First-principles data

| Compound | Symmetry | Case | Functional | Remark | Result |
|---|---|---|---|---|---|
| monoclinic PdCs2Sb2 | C2/c | Au at the Pd position, 1 out of 6 | r2SCAN+D3(BJ)-ATM | - | substitution energy 0.71 eV |
| monoclinic HfTl2Se3 (010) | P21/m | 5.9 Å thick film | DFT-HSE06 | - | calculated smallest direct gap 2.246 eV |
| monoclinic Hf3S2SeTe3 | Cm | 2D sheet, 1 ML | r2SCAN+D3(BJ)-ATM | - | E_f -1.30 eV per atom |
| Cu2InAlS2Se2 | C2 | - | DFT-r2SCAN | - | calculated energy band gap 0.95 eV |
| monoclinic Mg4Be2Te3Se2S | Cm | - | DFT-HSE06 | - | orientationally averaged effective hole mass (harmonic average) 0.470 m₀; mixing energy relative to BeMg2Te2Se and BeMg2SeS2 in the Cm structure -5.254 meV per atom |
| tetragonal PdFe2Ti3 | P4/mmm | - | DFT-PBEsol | - | E_f -0.49 eV per atom |
| rhombohedral AlTi3C | R-3m | Sn at the Al position, 1 out of 7 | DFT-HSE06 | - | mean density of states in a window of roughly ±0.4 eV centred on E_F 0.472 states/eV per atom |
| tetragonal In2PtSc (100) | I4/mmm | 11.2 Å thick film | DFT-PBEsol | - | calculated energy band gap 0.00 eV |
| MoPd6Al | P4/mmm | Ta substituting for Mo, 1 in 4 | DFT-r2SCAN | - | mean density of states in a window of roughly ±0.4 eV centred on E_F 0.457 states/eV per atom; degree of spin polarisation around E_F 40.29 %; net spin magnetisation per cell 4.054 μ_B; largest local magnetic moment (spin contribution) 1.260 μ_B |
| trigonal BiCaKI6 (11-20) | P312 | 11.8 Å thick film | DFT-HSE06 | - | calculated smallest direct gap 2.772 eV |
| tetragonal Ga4InPt3La2 | P-4m2 | neutral antisite In on the La sublattice, 30-atom host supercell, chemical potentials taken from the elemental phases | DFT-HSE06 | doubtful: it includes the strain energy of another functional's geometry | formation energy E_f 3.54 eV |
| InAl3N2P2 | P3m1 | (11-20) surface, 5.3 Å film | DFT-PBEsol | - | ionisation energy 5.20 eV |
| InAl4P4As | Imm2 | - | MACE-MPA-0 (machine-learned potential) | - | E_f -0.52 eV per atom |
| orthorhombic GaY3Si3 (010) | Imm2 | 10.4 Å thick film | DFT-r2SCAN | - | mean density of states in a window of roughly ±0.2 eV centred on E_F 0.546 states/eV per atom |
| Ir3Zn7 | P-1 | - | vdW-DF-cx | - | mean density of states in a window of roughly ±0.4 eV centred on E_F 0.314 states/eV per atom |
| trigonal ordered Zr0.2Ti0.8Se2 | P-3m1 | - | rMS-RPBEl | - | mean density of states in a window of roughly ±0.4 eV centred on E_F 0.291 states/eV per atom |
| rhombohedral rubidium hexafluorobismuthate (RbBiF6) | R-3 | (11-20) slab, 11.7 Å thick film | DFT-r2SCAN | - | ionisation energy 10.19 eV |
| Cu11In9 | P2/m | Pb substituting for In (site 1 of 5), 1 in 18 | DFT-HSE06 | - | mean density of states in a window of roughly ±0.4 eV centred on E_F 0.219 states/eV per atom |
| rhombohedral Ge11Si | R3 | neutral missing Ge atom (site 6 of 7), Si-rich limit, 48-atom supercell | DFT-r2SCAN | - | formation energy E_f 2.86 eV |
| tetragonal Pd2NpSi2 | I4/mmm | Sb at the Si position, 1 out of 10 | mBEEF | not the ground state; doubtful: it includes the strain energy of another functional's geometry | substitution energy -0.41 eV |
| hexagonal Ga4Ag6Ca | P-6m2 | Pt at the Ag position (10-fold site), 1 out of 18 | DFT-PBEsol | - | substitution energy -1.12 eV |
| monoclinic Zn3SiGe2P6 | C2 | - | optB86b-vdW | doubtful: it includes the strain energy of another functional's geometry | E_f -0.21 eV per atom |
| trigonal AlCo2Si2 | P-3m1 | Tl at the Al position, 1 out of 6 | SOGGA | - | substitution energy 3.26 eV |
| tetragonal Zn4Cu5Ag (101) | P4/mmm | 11.4 Å thick film | DFT-r2SCAN | - | calculated energy band gap 0.00 eV |
| orthorhombic MnNbTaB4 (010) | Imm2 | 6.4 Å thick film | DFT-r2SCAN | - | mean density of states in a window of roughly ±0.2 eV centred on E_F 0.409 states/eV per atom; degree of spin polarisation around E_F 10.14 %; largest local magnetic moment (spin contribution) 3.785 μ_B |
| cubic CuRhYLa (110) | F-43m | 12.3 Å thick film | DFT-r2SCAN | - | ⟨d_NN⟩ 2.854 Å; film thickness t from the outermost nuclear positions 10.46 Å; shortest interatomic distance d_min 2.646 Å |
| orthorhombic TlHg2WF6 | Immm | - | rev-vdW-DF2 | - | mean density of states in a window of roughly ±0.2 eV centred on E_F 1.552 states/eV per atom |
| monoclinic Bi4STe4Se | Cm | - | PET-MAD-S 1.6+D3(BJ) (machine-learned potential) | - | E_f -0.34 eV per atom |
| monoclinic Cr3Mo2C2 | C2/m | - | PET-OMat-S (machine-learned potential) | - | volume 10.5 A^3/atom |
| monoclinic ordered WS1.5Se0.5 | Cm | 2D sheet, 1 ML | optB88-vdW | doubtful | ionisation energy 5.96 eV |
| orthorhombic PdBaCl4 | Pbcn | Ga at the Pd position, 1 out of 4 | MS-PBEl | doubtful: it includes the strain energy of another functional's geometry | substitution energy -0.08 eV |
| cubic AgPt4La | F-43m | - | LDA (VWN) | - | mean density of states in a window of roughly ±0.4 eV centred on E_F 0.594 states/eV per atom |